DFT results

When AlAg₃Ba₄ [#25] is calculated with r²SCAN, the colour CIELAB (L*) is 76, the colour CIELAB (a*) is 2, the colour CIELAB (b*) is 11 and the colour CIELAB (C*) is 12.
We ran r2SCAN+rVV10 on Rb₂SiTe₃ [#12] and found that its volume is 40 Å³/atom.
When Eu₄CmO(BO₃)₃ [#8] is calculated with r²SCAN, the nearest neighbours (B–O) is 1.38 Å, the nearest neighbours (Cm–O) is 2.31 Å and the nearest neighbours (Eu–O) is 2.44 Å.
When PrLaK₂S₄ [#10] is calculated with r2SCAN+rVV10, the nearest neighbours (Pr–S) is 2.88 Å, the nearest neighbours (La–S) is 2.90 Å and the nearest neighbours (K–S) is 3.21 Å.
We ran r²SCAN on Be2TeSe [I-42d] and found that its distance to the next valence band is 0.01 eV.
We ran r²SCAN on ZnPd₂Hf [#225] and found that its interband ε2 (3 eV) is 10 and its interband ε2 (5 eV) is 8.7.
When Ga₂BaAs₂O₇ [#155] is calculated with GW (G0W0 from r2SCAN), the calculated band gap is 6.7 eV.
We ran r²SCAN on Ru₅CoV₄ [#123] and found that its resistivity times mean free path along worst axis is 22.6 ×10⁻¹⁶ Ω m² and its spin polarisation of current is -19 %.